Calculated properties

Mn6InGaC2 (manganese indium gallium carbide) (Fm-3m) | DFT (LDA) (remark: doubtful: it includes the strain energy of another functional's geometry) | energy of mixing from Mn3InC and Mn3GaC in the Pm-3m structure: 10.66 meV/atom